According to transition-state theory on optB88-vdW//r²SCAN+rVV10, the reaction Ru(PhEt)(Et-chd) → Ru(PhEt)* + Et-chd (Ru(PhEt)(Et-chd) = (1-ethyl-1,4-cyclohexadiene)(ethylbenzene)ruthenium) on a-SiO$_2$ with a Si-CH$_3$ coverage of 4.1 nm⁻² (cell footprint 1.45 nm², gas pressure set to 10 Pa) (remark: r2SCAN+rVV10 missed its lab check on sticking probabilities; a lower path may exist; an upper limit; from a constrained structure, not a true saddle; may include the release of crowding strain; one patch of a glass that a learned potential made; the slab may have a lower form; with estimated vibrations) has a log10(r$_{net}$ / s⁻¹) per site at 150 °C, competing reactions neglected of -26.9, a log10(r$_{net}$ / s⁻¹) per site at 250 °C, competing reactions neglected of -22.5, a log10(r$_{net}$ / s⁻¹) per site at 350 °C, competing reactions neglected of -19.5 and a log10(r$_{net}$ / s⁻¹) per site at 450 °C, competing reactions neglected of -17.3.
According to transition-state theory on r²SCAN+rVV10, the reaction [C5H6O2]H* + Ru(EtCp)2 → [C5H6O2]Ru(EtCp)* + EtCpH (Ru(EtCp)2 = bis(ethylcyclopentadienyl)ruthenium) at a full inhibitor layer of acetylacetone (enol) (bound by Hacac → C5H7O2* + ½ H2; 2.5 per nm²) on clean (0001) facet of Ru (cell footprint 1.57 nm², gas pressure set to 10 Pa) (remark: not checked against measurements; the product can fall back, so it assumes a further step that takes 1 s; with estimated vibrations) has a log10(r$_{net}$ / s⁻¹) per site at 250 °C, competing reactions neglected of -18.8 and a log10(r$_{net}$ / s⁻¹) per site at 350 °C, competing reactions neglected of -15.6.
At the transition-state theory on HSE06-D3(BJ)//r²SCAN+rVV10 level, the reaction HfCl4 → HfCl3* + Cl* at a full inhibitor layer of butylphosphonic acid (bound by BuPO3H2 → PC4H10O3* + H*; 2.8 per nm²) on wurtzite-structure (B4) CoO(0001) with 5.7 bridging OH per nm², standing in for the native oxide of cobalt (cell footprint 1.40 nm², gas pressure set to 10 Pa) (remark: not checked against measurements; a higher saddle may lie on the way; from a constrained structure, not a true saddle; other bonds change too; the product can fall back, so it assumes a further step that takes 1 s; with estimated vibrations) shows a log10(r$_{net}$ / s⁻¹) per site at 150 °C, competing reactions neglected of 2.7, a log10(r$_{net}$ / s⁻¹) per site at 250 °C, competing reactions neglected of 2.5 and a log10(r$_{net}$ / s⁻¹) per site at 350 °C, competing reactions neglected of 1.1.
At the transition-state theory on r²SCAN+rVV10 level, the reaction Hf(MeCp)2Me2 → C14H19Hf* + H* (by C-H scission; Hf(MeCp)2Me2 = dimethylbis(methylcyclopentadienyl)hafnium) at a full inhibitor layer of bis(dimethylamino)dimethylsilane (bound by SiMe2(NMe2)2 → SiC4H12N* + C2H6N*; 1.3 per nm²), less one molecule per cell, on clean (110) facet of W (cell footprint 1.48 nm², gas pressure set to 10 Pa) (remark: not checked against measurements; a higher saddle may lie on the way; with estimated vibrations) shows a log10(r$_{net}$ / s⁻¹) per site at 150 °C, competing reactions neglected of 4.1, a log10(r$_{net}$ / s⁻¹) per site at 250 °C, competing reactions neglected of 4.1 and a log10(r$_{net}$ / s⁻¹) per site at 350 °C, competing reactions neglected of 4.0.
At the transition-state theory on optB88-vdW//r²SCAN+rVV10 level, the reaction Ru(EtCp)2 → C14H17Ru* + H* (by C-H scission, on the surface's metal atoms; Ru(EtCp)2 = bis(ethylcyclopentadienyl)ruthenium) at a full inhibitor layer of (dimethylamino)trimethylsilane (bound by SiMe3(NMe2) → SiC5H14N* + ½ H2; 2.0 per nm²), less one molecule per cell, on bare W$_2$N(001) (tetragonal, β-Mo$_2$N-type) (cell footprint 1.46 nm², gas pressure set to 10 Pa) (remark: not checked against measurements; an unconfirmed saddle; assumes that the H is carried off; its electronic state is in doubt; the slab has a lower form; with estimated vibrations) shows a log10(r$_{net}$ / s⁻¹) per site at 150 °C, competing reactions neglected of 4.2, a log10(r$_{net}$ / s⁻¹) per site at 250 °C, competing reactions neglected of 3.9 and a log10(r$_{net}$ / s⁻¹) per site at 350 °C, competing reactions neglected of 3.1.
At the transition-state theory on r²SCAN+rVV10 level, the reaction [C8H11O2Si]* + Mo(CO)6 → [C8H11O2Si]Mo(CO)5* + CO at a full inhibitor layer of trimethoxy(phenyl)silane (bound by SiPh(OMe)3 + H* → SiC8H11O2* + CH4O; 1.8 per nm²), less one molecule per cell, on amorphous Al$_2$O$_3$ with 7.2 OH per 100 Å² of surface (cell footprint 1.11 nm², gas pressure set to 10 Pa) (remark: not checked against measurements; one patch of a glass that a learned potential made; the slab has a lower form; with estimated vibrations) shows a log10(r$_{net}$ / s⁻¹) per site at 150 °C, competing reactions neglected of -8.7, a log10(r$_{net}$ / s⁻¹) per site at 250 °C, competing reactions neglected of -7.1 and a log10(r$_{net}$ / s⁻¹) per site at 350 °C, competing reactions neglected of -6.1.
At the transition-state theory on rev-vdW-DF2//r²SCAN+rVV10 level, the reaction [C2H4S2]H* + Ru(EtCp)2 → [C2H4S2]Ru(EtCp)* + EtCpH (Ru(EtCp)2 = bis(ethylcyclopentadienyl)ruthenium) at a full inhibitor layer of 1,2-ethanedithiol (bound by ethanedithiol + NH2* → C2H5S2* + NH3; 3.4 per nm²), less one molecule per cell, on amorphous Si$_3$N$_4$ with surface densities of 4.3 NH$_2$ and 4.3 NH per nm² (cell footprint 1.16 nm², gas pressure set to 10 Pa) (remark: not checked against measurements; a lower path may exist; its edge-sharing tetrahedra may be unusually reactive; one patch of a glass that a learned potential made; the product can fall back, so it assumes a further step that takes 1 s; the reference layer relaxed to a lower form; the slab has a lower form; with estimated vibrations) shows a log10(r$_{net}$ / s⁻¹) per site at 150 °C, competing reactions neglected of -12.0, a log10(r$_{net}$ / s⁻¹) per site at 250 °C, competing reactions neglected of -12.1 and a log10(r$_{net}$ / s⁻¹) per site at 350 °C, competing reactions neglected of -9.8.
According to transition-state theory on rev-vdW-DF2//r²SCAN+rVV10, the reaction Hf(MeCp)2Me(OMe) → Hf(MeCp)2(OMe)* + Me* (Hf(MeCp)2Me(OMe) = methoxo(methyl)bis(methylcyclopentadienyl)hafnium) on bare amorphous HfO2 (1.19 nm² cell, gas at 10 Pa) (remark: this method missed its lab check on sticking probabilities; crowded by its periodic images; no saddle was found; one patch of a glass that a learned potential made; the adsorbed molecule has a nearly broken bond; the product can fall back, so it assumes a further step that takes 1 s) has a log10(r$_{net}$ / s⁻¹) per site at 150 °C, competing reactions neglected of 4.1, a log10(r$_{net}$ / s⁻¹) per site at 250 °C, competing reactions neglected of 4.0, a log10(r$_{net}$ / s⁻¹) per site at 350 °C, competing reactions neglected of 1.3 and a log10(r$_{net}$ / s⁻¹) per site at 450 °C, competing reactions neglected of -1.2.
According to transition-state theory on r²SCAN+rVV10, the reaction MoCl5 → MoCl4* + Cl* at a full inhibitor layer of butanal (bound by butanal → C4H7O* + ½ H2; 6.1 per nm²), less one molecule per cell, on bare Co(0001) (1.47 nm² cell, gas at 10 Pa) (remark: not checked against measurements; a higher saddle may lie on the way; its electronic state is in doubt; no saddle was found; the adsorbed precursor is ionized, so this holds only at about one per cell; the inhibitors move aside, over an unknown barrier; the product can fall back, so it assumes a further step that takes 1 s; the products lie above the transition state; the rate leaves out the wait in a deeper state, so may be far too fast; the reference layer relaxed to a lower form; with estimated vibrations) has a log10(r$_{net}$ / s⁻¹) per site at 250 °C, competing reactions neglected of -7.3, a log10(r$_{net}$ / s⁻¹) per site at 400 °C, competing reactions neglected of -8.8 and a log10(r$_{net}$ / s⁻¹) per site at 550 °C, competing reactions neglected of -9.7.
At the transition-state theory on optB88-vdW//r²SCAN+rVV10 level, the reaction O-[C6H11]* + Hf(NMe2)4 → O-Hf(NMe2)3* + [C6H11]NMe2 (Hf(NMe2)4 = tetrakis(dimethylamido)hafnium) at a full inhibitor layer of 3-hexyne (bound by hexyne + H* → C6H11*; 2.7 per nm²), less one molecule per cell, on Mo native oxide, modeled as a-MoO$_3$ with 4.1 OH/nm² (cell footprint 1.46 nm², gas pressure set to 10 Pa) (remark: not checked against measurements; from a constrained structure, not a true saddle; its electronic state is in doubt; one patch of a glass that a learned potential made; with estimated vibrations) shows a log10(r$_{net}$ / s⁻¹) per site at 150 °C, competing reactions neglected of -6.0, a log10(r$_{net}$ / s⁻¹) per site at 250 °C, competing reactions neglected of -5.0 and a log10(r$_{net}$ / s⁻¹) per site at 350 °C, competing reactions neglected of -4.8.
At the transition-state theory on r²SCAN+rVV10 level, the reaction Ru(C5H5)* + H2 → RuH* + CpH on amorphous WO3 with 4.1 OH per nm² (a model of tungsten's native oxide), carrying the product of O-H* + RuCp2 → O-Ru(C5H5)* + CpH (cell footprint 1.46 nm², gas pressure set to 10 Pa) (remark: not checked against measurements; one patch of a glass that a learned potential made; the precursor's own reaction is doubtful; the product can fall back, so it assumes a further step that takes 1 s; with estimated vibrations) shows a log10(r$_{net}$ / s⁻¹) per site at 150 °C, competing reactions neglected of -13.0, a log10(r$_{net}$ / s⁻¹) per site at 250 °C, competing reactions neglected of -12.7, a log10(r$_{net}$ / s⁻¹) per site at 350 °C, competing reactions neglected of -12.5 and a log10(r$_{net}$ / s⁻¹) per site at 450 °C, competing reactions neglected of -12.4.
At the transition-state theory on r²SCAN+rVV10 level, the reaction [O]* + Mo(CO)6 → [O]Mo(CO)5* + CO at a full inhibitor layer of acetic acid (bound by AcOH → C2H3O* + O* + ½ H2; 3.9 per nm²) on clean (110) facet of Mo (cell footprint 1.54 nm², gas pressure set to 10 Pa) (remark: not checked against measurements; from a constrained structure, not a true saddle; the top may be a constrained point on the way into the layer; with estimated vibrations) shows a log10(r$_{net}$ / s⁻¹) per site at 150 °C, competing reactions neglected of -7.7, a log10(r$_{net}$ / s⁻¹) per site at 250 °C, competing reactions neglected of -6.9 and a log10(r$_{net}$ / s⁻¹) per site at 350 °C, competing reactions neglected of -6.4.
At the transition-state theory on optB88-vdW//r²SCAN+rVV10 level, the reaction MoO2Cl2 → MoO2Cl* + Cl* at a full inhibitor layer of pyridine (bound by pyridine → C5H4N* + ½ H2; 5.2 per nm²), less one molecule per cell, on bare c-TaN(100) (distorted) (cell footprint 1.54 nm², gas pressure set to 10 Pa) (remark: not checked against measurements; a lower path may exist; from a constrained structure, not a true saddle; its electronic state is in doubt; the ideal slab's distortion is peculiar to this cell; the product can fall back, so it assumes a further step that takes 1 s; the top may be a constrained point on the way into the layer; with estimated vibrations) shows a log10(r$_{net}$ / s⁻¹) per site at 250 °C, competing reactions neglected of -7.0, a log10(r$_{net}$ / s⁻¹) per site at 400 °C, competing reactions neglected of -3.1 and a log10(r$_{net}$ / s⁻¹) per site at 550 °C, competing reactions neglected of -2.3.
According to transition-state theory on rev-vdW-DF2//r²SCAN+rVV10, the reaction SiH(NMe2)3 → Si(NMe2)3* + H* (SiH(NMe2)3 = tris(dimethylamino)silane) at a full inhibitor layer of butanethiol (bound by BuSH → C4H9S* + ½ H2; 6.1 per nm²), less one molecule per cell, on clean (111) facet of Cu (cell footprint 1.48 nm², gas pressure set to 10 Pa) (remark: not checked against measurements; a surface atom is drawn up, over an unknown barrier; from a constrained structure, not a true saddle; the final products' energy is unknown; with estimated vibrations) has a log10(r$_{net}$ / s⁻¹) per site at 150 °C, competing reactions neglected of -37.4, a log10(r$_{net}$ / s⁻¹) per site at 250 °C, competing reactions neglected of -30.7 and a log10(r$_{net}$ / s⁻¹) per site at 350 °C, competing reactions neglected of -26.1.
According to transition-state theory on rev-vdW-DF2//r²SCAN+rVV10, the reaction O-H* + Ru(tmm)(CO)3 → O-Ru(CO)3(tmm·H)* (Ru(tmm)(CO)3 = tricarbonyl(trimethylenemethane)ruthenium) at a full inhibitor layer of pyridine (bound by pyridine → pyridine*; 1.9 per nm²), less one molecule per cell, on disordered RuO$_2$/Ru(0001) with 3.8 OH nm⁻², a stand-in for ruthenium's native oxide (cell footprint 1.57 nm², gas pressure set to 10 Pa) (remark: not checked against measurements; from a constrained structure, not a true saddle; its electronic state is in doubt; one patch of a glass that a learned potential made; other bonds change too; the product can fall back, so it assumes a further step that takes 1 s; the true top may be higher; with estimated vibrations) has a log10(r$_{net}$ / s⁻¹) per site at 150 °C, competing reactions neglected of -3.2, a log10(r$_{net}$ / s⁻¹) per site at 250 °C, competing reactions neglected of -5.2 and a log10(r$_{net}$ / s⁻¹) per site at 350 °C, competing reactions neglected of -6.6.
According to transition-state theory on optB88-vdW//r²SCAN+rVV10, the reaction C8H18O3P* + H2 → OctPO3H2 + H* at a full inhibitor layer of octylphosphonic acid (bound by OctPO3H2 → PC8H18O3* + ½ H2; 5.0 per nm²) on bare (100) face of TiN (cell footprint 1.78 nm², gas pressure set to 10 Pa) (remark: r2SCAN+rVV10 missed its lab check on layers' densities and losses; the saddle may be that of another motion) has a log10(r$_{net}$ / s⁻¹) per site at 150 °C, competing reactions neglected of -45.2, a log10(r$_{net}$ / s⁻¹) per site at 250 °C, competing reactions neglected of -34.1, a log10(r$_{net}$ / s⁻¹) per site at 350 °C, competing reactions neglected of -26.6 and a log10(r$_{net}$ / s⁻¹) per site at 450 °C, competing reactions neglected of -21.2.
According to transition-state theory on HSE06-D3(BJ)//r²SCAN+rVV10, the reaction MoOCl3* + H2 → MoHOCl2* + HCl on AlN(0001) (3 NH$_2$ + 1 NH$_3$ on every four surface Al atoms) with the surface product of N-H* + MoOCl$_4$ → N-MoOCl$_3$* + HCl (cell footprint 1.00 nm², gas pressure set to 10 Pa) (remark: not checked against measurements; the polar slab has an unscreened field; the precursor's own reaction is doubtful) has a log10(r$_{net}$ / s⁻¹) per site at 150 °C, competing reactions neglected of -8.1 and a log10(r$_{net}$ / s⁻¹) per site at 250 °C, competing reactions neglected of -6.0.
According to transition-state theory on ωB97M-V//r²SCAN+rVV10, the reaction Mo(NtBu)2(NMe2)* + H2 → MoH(NtBu)2* + HNMe2 on hydroxylated monoclinic ZrO2(-111), with 4.5 bridging OH per nm², carrying the product of O-H* + Mo(NtBu)2(NMe2)2 → O-Mo(NtBu)2(NMe2)* + HNMe2 (cell footprint 1.33 nm², gas pressure set to 10 Pa) (remark: not checked against measurements) has a log10(r$_{net}$ / s⁻¹) per site at 150 °C, competing reactions neglected of -20.1, a log10(r$_{net}$ / s⁻¹) per site at 250 °C, competing reactions neglected of -15.8, a log10(r$_{net}$ / s⁻¹) per site at 350 °C, competing reactions neglected of -12.8 and a log10(r$_{net}$ / s⁻¹) per site at 450 °C, competing reactions neglected of -10.7.
According to transition-state theory on HSE06-D3(BJ)//r²SCAN+rVV10, the reaction O-H* + Hf(NMe2)4 → O-Hf(NMe2)3* + HNMe2 (Hf(NMe2)4 = tetrakis(dimethylamido)hafnium) at a full inhibitor layer of aniline (bound by aniline + OH* → C6H6N* + H2O; 3.3 per nm²) on hydroxylated h-La$_2$O$_3$(0001) with 10.0 OH nm⁻² (cell footprint 1.20 nm², gas pressure set to 10 Pa) (remark: not checked against measurements; a higher saddle may lie on the way; a product has no bond to the surface, and might desorb; a surface atom is drawn up, over an unknown barrier; an unconfirmed saddle; the separated products may be too high; the slab has a lower form; the surface has many forms, and lower ones may exist; with estimated vibrations) has a log10(r$_{net}$ / s⁻¹) per site at 150 °C, competing reactions neglected of -24.8, a log10(r$_{net}$ / s⁻¹) per site at 250 °C, competing reactions neglected of -21.3 and a log10(r$_{net}$ / s⁻¹) per site at 350 °C, competing reactions neglected of -19.1.
At the transition-state theory on rev-vdW-DF2//r²SCAN+rVV10 level, the reaction Si-H* + Ru(tmm)(CO)3 → Si-Ru(CO)3(tmm·H)* (Ru(tmm)(CO)3 = tricarbonyl(trimethylenemethane)ruthenium) at a full inhibitor layer of (dimethylamino)trimethylsilane (bound by SiMe3(NMe2) + H* → SiC3H9* + C2H7N; 3.4 per nm²) on Si(100)-(2×1), with one OH and one H on each dimer, and every OH on the same side of the row (1.18 nm² cell, gas at 10 Pa) (remark: not checked against measurements; a surface atom is drawn up, over an unknown barrier; an electron may have moved between the precursor and the surface; from a constrained structure, not a true saddle; its electronic state is in doubt; other bonds change too; the final products' energy is unknown; with estimated vibrations) shows a log10(r$_{net}$ / s⁻¹) per site at 150 °C, competing reactions neglected of -68.1, a log10(r$_{net}$ / s⁻¹) per site at 250 °C, competing reactions neglected of -55.3 and a log10(r$_{net}$ / s⁻¹) per site at 350 °C, competing reactions neglected of -46.6.